| compound | symmetry | system | theory | remark | result |
|---|---|---|---|---|---|
| Ca3Sn12(BO3)10 | P-1 | - | r2SCAN with independent particles and HSE06's gap, where absorption reaches 1 per μm | - | threshold energy hν for an absorption coefficient of 1 per micron 3.61 eV |
| LiSiC2 | P-3m1 | gap: HSE06, wavelength: 589, thickness: 500 | r2SCAN with independent particles and HSE06's gap, where absorption reaches 1 per μm | by direct transitions alone, 0.10 eV above the indirect gap | threshold energy hν for an absorption coefficient of 1 per micron 2.52 eV |
| BiTeI | P3m1 | - | r2SCAN+rVV10 with independent particles and r2SCAN+rVV10's gap, where absorption reaches 1 per μm | by direct transitions alone, 0.09 eV above the indirect gap | threshold energy hν for an absorption coefficient of 1 per micron 1.56 eV |
| chalcopyrite CdSiP2 | - | - | r2SCAN+rVV10 with independent particles and HSE06's gap, where absorption reaches 1 per μm | 0.73 eV above the gap | threshold energy hν for an absorption coefficient of 1 per micron 2.70 eV |
| Li11Si6As5Te22 | P1 | gap: HSE06, wavelength: 589, thickness: 30 | r2SCAN+rVV10 with independent particles and HSE06's gap, where absorption reaches 1 per μm | by direct transitions alone, 0.09 eV above the indirect gap | threshold energy hν for an absorption coefficient of 1 per micron 1.75 eV |
| NaAgS | P4/nmm | gap: G0W0, wavelength: 589, thickness: 500 | r2SCAN with independent particles and G0W0's gap, where absorption reaches 1 per μm | - | threshold energy hν for an absorption coefficient of 1 per micron 1.54 eV |
| hexagonal InGaO3 | P63/mmc | - | r2SCAN with independent particles and HSE06's gap, where absorption reaches 1 per μm | by direct transitions alone, 0.26 eV above the indirect gap | threshold energy hν for an absorption coefficient of 1 per micron 3.54 eV |
| CsSn2Cl5 | I4/mcm | - | r2SCAN+rVV10 with independent particles and HSE06's gap, where absorption reaches 1 per μm | by direct transitions alone, 0.10 eV above the indirect gap | threshold energy hν for an absorption coefficient of 1 per micron 3.93 eV |
| Ge2SCl2 | Cmcm | - | r2SCAN+rVV10 with independent particles and r2SCAN+rVV10's gap, where absorption reaches 1 per μm | - | threshold energy hν for an absorption coefficient of 1 per micron 0.72 eV |
| SnMoO3F2 | P1 | - | r2SCAN with independent particles and HSE06's gap, where absorption reaches 1 per μm | by direct transitions alone, 0.17 eV above the indirect gap | threshold energy hν for an absorption coefficient of 1 per micron 3.44 eV |
| MgGa2Se4 | P-3m1 | - | r2SCAN+rVV10 with independent particles and HSE06's gap, where absorption reaches 1 per μm | 0.96 eV above the gap | threshold energy hν for an absorption coefficient of 1 per micron 2.23 eV |
| Ba3GeS5 | Pnma | - | r2SCAN+rVV10 with independent particles and HSE06's gap, where absorption reaches 1 per μm | by direct transitions alone, 0.17 eV above the indirect gap | threshold energy hν for an absorption coefficient of 1 per micron 3.34 eV |
| InSiTe3 | P-31m | - | an independent-particle absorption spectrum (r2SCAN, shifted to HSE06's gap) | by direct transitions alone, 0.65 eV above the indirect gap | threshold energy hν for an absorption coefficient of 1 per micron 1.46 eV |
| BaTi(AsO4)2 | C2/m | - | r2SCAN with independent particles and HSE06's gap, where absorption reaches 1 per μm | 0.46 eV above the gap | threshold energy hν for an absorption coefficient of 1 per micron 4.81 eV |
| BaTeI | C2/m | gap: HSE06, wavelength: 589, thickness: 500 | r2SCAN with independent particles and HSE06's gap, where absorption reaches 1 per μm | by direct transitions alone, 0.04 eV above the indirect gap | threshold energy hν for an absorption coefficient of 1 per micron 1.53 eV |
| NaInTe2 | I4/mcm | - | r2SCAN+rVV10 with independent particles and HSE06's gap, where absorption reaches 1 per μm | by direct transitions alone, 1.00 eV above the indirect gap | threshold energy hν for an absorption coefficient of 1 per micron 2.35 eV |
| Rb2PtAs2 | Cmcm | - | r2SCAN+rVV10 with independent particles and r2SCAN+rVV10's gap, where absorption reaches 1 per μm | - | threshold energy hν for an absorption coefficient of 1 per micron 1.32 eV |
| LiPHF5 | P1 | gap: HSE06, wavelength: 157, thickness: 500 | r2SCAN with independent particles and HSE06's gap, where absorption reaches 1 per μm | - | threshold energy hν for an absorption coefficient of 1 per micron 9.81 eV |
| Na2CdTe2 | Ibam | - | r2SCAN+rVV10 with independent particles and HSE06's gap, where absorption reaches 1 per μm | - | threshold energy hν for an absorption coefficient of 1 per micron 2.33 eV |
| Cd3Ti4S8Cl6 | P-3 | - | an independent-particle absorption spectrum (r2SCAN+D4, shifted to HSE06's gap) | - | threshold energy hν for an absorption coefficient of 1 per micron 0.79 eV; high-frequency dielectric constant ε∞ in the independent-particle approximation 8.67; long-wavelength birefringence in the independent-particle approximation 0.786; n(0) (IPA) 2.94; calculated absorption onset relative to the band gap 0.11 eV |
| γ-SnF2 | P41212 | - | an independent-particle absorption spectrum (r2SCAN+rVV10, shifted to HSE06's gap) | by direct transitions alone, 0.70 eV above the indirect gap | threshold energy hν for an absorption coefficient of 1 per micron 4.87 eV |
| GaSF | P-6m2 | gap: HSE06, wavelength: 589, thickness: 500 | PBE with independent particles and HSE06's gap, where absorption reaches 1 per μm | - | threshold energy hν for an absorption coefficient of 1 per micron 1.79 eV |
| Tc5ZnGa3Si6 | C2 | gap: G0W0, wavelength: 589, thickness: 500 | r2SCAN with independent particles and G0W0's gap, where absorption reaches 1 per μm | by direct transitions alone, 0.16 eV above the indirect gap | threshold energy hν for an absorption coefficient of 1 per micron 0.89 eV |
| Ruddlesden-Popper Sr2TiO4 | I4/mmm | - | r2SCAN with independent particles and HSE06's gap, where absorption reaches 1 per μm | by direct transitions alone, 0.32 eV above the indirect gap | threshold energy hν for an absorption coefficient of 1 per micron 3.84 eV |
| NaMg4AlP4 | C2/m | - | r2SCAN with independent particles and HSE06's gap, where absorption reaches 1 per μm | 0.37 eV above the gap | threshold energy hν for an absorption coefficient of 1 per micron 1.84 eV |
| Na3AuTe2 | R-3c | gap: own, wavelength: 589, thickness: 500 | r2SCAN+rVV10 with independent particles and r2SCAN+rVV10's gap, where absorption reaches 1 per μm | by direct transitions alone, 0.35 eV above the indirect gap | threshold energy hν for an absorption coefficient of 1 per micron 2.71 eV |
| Rb2OTe | P31m | - | r2SCAN with independent particles and HSE06's gap, where absorption reaches 1 per μm | - | threshold energy hν for an absorption coefficient of 1 per micron 3.24 eV |
| NbReO6 | I4mm | gap: HSE06, wavelength: 589, thickness: 500 | r2SCAN with independent particles and HSE06's gap, where absorption reaches 1 per μm | 1.09 eV above the gap | threshold energy hν for an absorption coefficient of 1 per micron 2.55 eV |
| InSn2SbO8 | C2/m | gap: HSE06, wavelength: 589, thickness: 500 | r2SCAN with independent particles and HSE06's gap, where absorption reaches 1 per μm | 0.69 eV above the gap | threshold energy hν for an absorption coefficient of 1 per micron 3.49 eV |
| FeZn2H6 | Fm-3m | - | r2SCAN with independent particles and r2SCAN's gap, where absorption reaches 1 per μm | - | threshold energy hν for an absorption coefficient of 1 per micron 3.02 eV |
| BiSBr | P3m1 | - | r2SCAN+rVV10 with independent particles and r2SCAN+rVV10's gap, where absorption reaches 1 per μm | by direct transitions alone, 0.10 eV above the indirect gap | threshold energy hν for an absorption coefficient of 1 per micron 2.04 eV |
| TiOBr2 | Imm2 | gap: HSE06, wavelength: 589, thickness: 500 | r2SCAN with independent particles and HSE06's gap, where absorption reaches 1 per μm | by direct transitions alone, 0.27 eV above the indirect gap | threshold energy hν for an absorption coefficient of 1 per micron 2.95 eV |